Calculated properties

When W(CO)6 on clean Pd(111) (associative (non-dissociative) adsorption at 0.95 nm⁻²) is calculated with vdW-DF2 (remark: at best metastable, as a reacted form is lower in r2SCAN+rVV10), the shortest bond from adsorbate C to surface Pd is 2.04 Å.